- baddeleyite-type hafnium dioxide, C$_{O}$–W$_{Hf}$ center: HSE06 (remark: the host may rearrange around C_O–W_Hf(+4); C_O–W_Hf can rearrange into a lower defect) metastable E(4+/3+) - E$_{VBM}$ 2.29 eV, metastable E$_{CBM}$ - E(4+/3+) 3.39 eV